Q: What does binary-encounter-Bethe (BEB) theory on Hartree-Fock orbitals with an ωB97M-V threshold give for gaseous GaMe(hfac) (name: (hexafluoroacetylacetonato)(methyl)gallium) (remark: not checked against measurements)?
A: The Maxwellian electron-impact ionization rate coefficient at Te = 2 eV is 3.7e-16 m³/s, the Maxwellian electron-impact ionization rate coefficient at Te = 3 eV is 2.3e-15 m³/s, the Maxwellian electron-impact ionization rate coefficient at Te = 5 eV is 1.5e-14 m³/s and the Maxwellian electron-impact ionization rate coefficient at Te = 10 eV is 9.5e-14 m³/s.

Task: estimate the B2GP-PLYP-D3(BJ)//ωB97X-D3(BJ) result for the gas-phase dissociative ionization e⁻ + Co(CO)(NO)(PF3) → Co(CO)(PF3) + NO⁺ + 2 e⁻ (remark: not checked against measurements; the double hybrid and the other functionals disagree).
Answer: thermodynamic energy threshold E_thr at 0 K 10.07 eV

Q: What does PBEsol ΔSCF on r2SCAN+rVV10 geometries give for a C atom (in C5H7O2; bonded to H and 2 C) of reacted acetylacetone (enol) (split into C5H7O2 (on Hf) and H (on O)) on bare monoclinic-phase HfO2 (001) substrate (at a coverage of 0.95/nm²) (remark: its lab check passed, but had no case like this; the surface is metastable, as it has a lower form; other products may be lower)?
A: The BE(C 1s) relative to E_vac of the surface prior to adsorption (single-line experimental calibration) is 290.57 eV.

Task: estimate the r2SCAN+rVV10 result for one HF molecule in C96H54 model of a-C:H at 36 at% H (remark: not checked against measurements; the glass is a bond-switching model).
Answer: median Ea for permeation (highest transition state on the easiest route through the glass vs. the free gas, n = 5 cells) 0.63 eV, permeation barrier height ΔE‡ + ΔZPE (highest point of the easiest path through the glass minus the free gas, median of 5 cells) 0.69 eV, median diffusion barrier over 5 cells (highest point on the lowest-barrier path through the glass, relative to the lowest-energy site) 1.15 eV and E_diff incl. ZPE (top of easiest path through the glass vs. lowest site, median of 5 cells) 1.16 eV

Q: What does r2SCAN-D4//ωB97X-D3(BJ) give for the gas-phase dissociative ionization e⁻ + SiBr3I → SiBr2I⁺ + Br + 2 e⁻ (remark: not checked against measurements)?
A: The thermodynamic energy threshold E_thr at 0 K is 11.14 eV.

Task: estimate the harmonic transition-state theory on r2SCAN+rVV10//rev-vdW-DF2 result for H loss from adsorbed CH3OH to give CH2OH* and H* on Mo(110) after preadsorption of 2.3 C5H5 per nm² (surface cell area 1.75 nm²) (remark: the same calculation in rev-vdW-DF2 missed its lab check on clean surfaces' barriers; any barrier to entering the layer is left out).
Answer: decadic logarithm of the reactive sticking coefficient at 300 °C in the absence of blocking by the layer -2.5

Q: What does r2SCAN ΔSCF give for a Zn atom (neighbours O at 2.02, 2.03 and 2.06 Å; H at 1.63 Å; nearest metal Zn at 2.97 Å; 1.63 Å from the defect) at interstitial H (charge -1; as H on metal; nearest metals Zn at 1.6 Å, Ga at 1.8 Å, In at 3.0 Å, Zn at 3.5 Å and In at 3.5 Å) in amorphous phase of In-Ga-Zn-O with 2:1:2 cation stoichiometry (remark: not checked against measurements; a learned potential made the glass; usually not the lowest form at this charge; includes a lasting rearrangement of the glass; without the cell's charged background, about 0.2 eV higher per unit of positive charge)?
A: The Zn 2p XPS binding energy shift vs. the mean over Zn atoms in the defect-free film is 0.35 eV.

Q: What does transition-state theory on PBEsol with r2SCAN+rVV10's prefactor give for a single Cu adatom on Ta(110) under 1.5% of biaxial tension (remark: not checked against measurements)?
A: The adatom hop rate per path along the easy diffusion direction at 25 °C is 1.3e+06 s⁻¹, the adatom hop rate per path along the easy diffusion direction at 100 °C is 2e+07 s⁻¹, the adatom hop rate per path along the easy diffusion direction at 250 °C is 4.6e+08 s⁻¹ and the adatom hop rate per path along the easy diffusion direction at 400 °C is 2.6e+09 s⁻¹.

Task: estimate the r2SCAN+rVV10 result for the 180° domain boundary on (10-10) in wurtzite Al0.583Ga0.417N (zigzag inversion domain boundary (IDB*), single random configuration of 216 sites) (remark: not checked against measurements).
Answer: areal energy density of the domain wall 301 mJ/m² and average activation energy per unit wall area for moving a flat domain wall by one step 567 mJ/m²

Task: estimate the r2SCAN+rVV10 result for one Pt atom on free-standing monolayer 1H-MoS2 with a vacancy of one Mo and three of its S neighbours (cut from the upper face) (remark: this method missed its lab check).
Answer: binding energy at the most stable site, relative to the free atom (positive = bound) 6.88 eV, transition-state energy for penetration relative to the free atom -5.01 eV, adsorption energy at the most stable site relative to bulk Pt, negative if more stable than the bulk -0.77 eV, formation energy of the pass-through transition state, referenced to bulk Pt 1.10 eV, relative energy of the deepest site (zero: adatom on pristine sheet) -3.76 eV and saddle-point energy for permeation through the sheet, relative to an adatom on the pristine sheet -1.90 eV

Task: estimate the HSE06-D3(BJ)//r2SCAN+rVV10 result for the reaction Si-H* + Hf(NEtMe)4 → Si-Hf(NEtMe)3* + HNEtMe (ligand exchange on a hydrogen-ended surface) on Si(100)-(2×1), with one H on each dimer atom (1.18 nm² cell) (remark: not checked against measurements).
Answer: adsorption energy before reaction, E(adsorbed) − E(separated) -0.98 eV, reaction energy with both reactants and products at infinite separation -0.32 eV, E(separated products, best site found) − E(separated reactants) -0.61 eV, reaction energy to the adsorbed product state, referenced to the separated reactants, before desorption -0.65 eV and energy needed to release the adsorbed product into the gas phase 0.33 eV

Q: What does ωB97M-V//ωB97X-D3(BJ) give for the removal of OH from gaseous GeO(OH)2 to leave GeO(OH) (remark: not checked against measurements)?
A: The bond dissociation energy D_0 is 3.81 eV.